formula, case, functional, remark, result
parallel-stacked bilayer MoS2 in AbA BcB registry, "under -2% biaxial strain, stacking listed bottom to top, anions in uppercase", rev-vdW-DF2, not checked against measurements; sensitive to the choice of valence shells, interlayer separation measured between the facing planes of atoms 3.053 Å
bilayer of α-In2Se3-type In2S3 (fourfold side down) in AbBcA BaAcB stacking, "stacking listed bottom to top, anions in uppercase", rev-vdW-DF2, "not checked against measurements; rough, as the gap is nearly or fully closed; a layer's own planes slip at some shifts, so it may keep its form only by symmetry; sensitive to the choice of valence shells", interlayer separation measured between the facing planes of atoms 2.913 Å
R-type (AbA BcB) heterobilayer of MoSSe atop WSe2 (Se-Mo-S with Se at the interface), "stacking notation starts at the bottom, capitals mark anions, common in-plane lattice imposed on the layers", rev-vdW-DF2, not checked against measurements; sensitive to the choice of valence shells, interlayer separation measured between the facing planes of atoms 3.195 Å
untwisted (0°) GaS bilayer with AbbA BccB interlayer registry, "stacking listed bottom to top, anions in uppercase", optB86b-vdW, not checked against measurements; sensitive to the choice of valence shells, interlayer separation measured between the facing planes of atoms 3.114 Å
parallel-stacked bilayer WSe2 in AbA BcB registry, "under +4% biaxial strain, stacking listed bottom to top, anions in uppercase", LDA, not checked against measurements, interlayer separation measured between the facing planes of atoms 2.997 Å; electrostatic potential difference (vacuum above minus vacuum below) -86.4 mV; frequency of the shearing vibration between rigid layers 17.5 cm^-1; wavenumber of the rigid-layer breathing mode 27.3 cm^-1; K-point splitting of the top two valence bands 100 meV; avg. ESP at upper-layer atoms minus avg. ESP at lower-layer atoms -85.4 mV
"bilayer SnSe2 (antiparallel, AbC AcB stacking)", "under a normal load of 2 GPa, stacking sequence read from the bottom, uppercase = anion", optB86b-vdW, not checked against measurements; sensitive to the choice of valence shells, interlayer separation measured between the facing planes of atoms 2.620 Å
a bilayer of H-WSTe (Te-W-S from the bottom) on MoSe2 in AbA BcB stacking, "sites lettered from the bottom, anions in capitals, strained to a common lattice", optB86b-vdW, not checked against measurements; sensitive to the choice of valence shells, interlayer separation measured between the facing planes of atoms 3.404 Å
a bilayer of α-In2Se3 (fourfold side down) on α-In2Se3 (fourfold side up) in AcBbA BcCaB stacking, "at -1% biaxial strain, sites lettered from the bottom, anions in capitals", r2SCAN+rVV10, "not checked against measurements; a layer's own planes slip at some shifts, so it may keep its form only by symmetry", interlayer separation measured between the facing planes of atoms 3.156 Å; electrostatic potential difference (vacuum above minus vacuum below) -3.6 mV; frequency of the shearing vibration between rigid layers 11.4 cm^-1; wavenumber of the rigid-layer breathing mode 20.8 cm^-1; avg. ESP at upper-layer atoms minus avg. ESP at lower-layer atoms -4.4 mV; 2D electron density lost by the bottom layer to the top layer 0.37 ×10¹² cm⁻²
bilayer of WSSe (S-W-Se from the bottom) on WSSe (Se-W-S from the bottom) in AbA BaB stacking, "stacking listed bottom to top, anions in uppercase", LDA, not checked against measurements, interlayer separation measured between the facing planes of atoms 2.938 Å; frequency of the shearing vibration between rigid layers 17.4 cm^-1; wavenumber of the rigid-layer breathing mode 29.8 cm^-1
parallel-stacked bilayer WS2 in AbA BcB registry, "under +1% biaxial strain, stacking listed bottom to top, anions in uppercase", r2SCAN+rVV10, not checked against measurements, interlayer separation measured between the facing planes of atoms 3.123 Å; electrostatic potential difference (vacuum above minus vacuum below) -56.2 mV; frequency of the shearing vibration between rigid layers 16.8 cm^-1; wavenumber of the rigid-layer breathing mode 29.0 cm^-1; K-point splitting of the top two valence bands 63 meV; avg. ESP at upper-layer atoms minus avg. ESP at lower-layer atoms -55.9 mV
untwisted (0°) InSe bilayer with AbbA BccB interlayer registry, "under a normal load of 2 GPa, stacking sequence read from the bottom, uppercase = anion", LDA, not checked against measurements, interlayer separation measured between the facing planes of atoms 2.624 Å; electrostatic potential difference (vacuum above minus vacuum below) -21.2 mV; frequency of the shearing vibration between rigid layers 20.5 cm^-1; wavenumber of the rigid-layer breathing mode 35.7 cm^-1; avg. ESP at upper-layer atoms minus avg. ESP at lower-layer atoms -23.2 mV
antiparallel bilayer of BN in Ab Ba stacking, "stacking listed bottom to top, anions in uppercase", rev-vdW-DF2, not checked against measurements; sensitive to the choice of valence shells, interlayer separation measured between the facing planes of atoms 3.298 Å
"bilayer PtS2 (antiparallel, AbC AcB stacking)", "under +4% biaxial strain, stacking listed bottom to top, anions in uppercase", LDA, not checked against measurements, interlayer separation measured between the facing planes of atoms 2.547 Å; electrostatic potential difference (vacuum above minus vacuum below) 124.2 mV; frequency of the shearing vibration between rigid layers 22.0 cm^-1; wavenumber of the rigid-layer breathing mode 37.1 cm^-1; avg. ESP at upper-layer atoms minus avg. ESP at lower-layer atoms 114.4 mV
a bilayer of H-WSTe (Te-W-S from the bottom) on WSe2 in AbA BcB stacking, "sites lettered from the bottom, anions in capitals, strained to a common lattice", rev-vdW-DF2, not checked against measurements; sensitive to the choice of valence shells, interlayer separation measured between the facing planes of atoms 3.414 Å
"PtSe2 on SnS2 (antiparallel heterobilayer, AbC AcB stacking)", "stacking notation starts at the bottom, capitals mark anions, common in-plane lattice imposed on the layers", LDA, not checked against measurements, interlayer separation measured between the facing planes of atoms 2.776 Å; electrostatic potential difference (vacuum above minus vacuum below) 141.1 mV; frequency of the shearing vibration between rigid layers 19.8 cm^-1; wavenumber of the rigid-layer breathing mode 32.5 cm^-1
"bilayer PtSe2 (antiparallel, AbC AcB stacking)", "under +2% biaxial strain, stacking listed bottom to top, anions in uppercase", r2SCAN+rVV10, not checked against measurements, interlayer separation measured between the facing planes of atoms 2.904 Å; electrostatic potential difference (vacuum above minus vacuum below) 83.7 mV; frequency of the shearing vibration between rigid layers 17.2 cm^-1; wavenumber of the rigid-layer breathing mode 26.4 cm^-1; avg. ESP at upper-layer atoms minus avg. ESP at lower-layer atoms 73.5 mV; 2D electron density lost by the bottom layer to the top layer -3.09 ×10¹² cm⁻²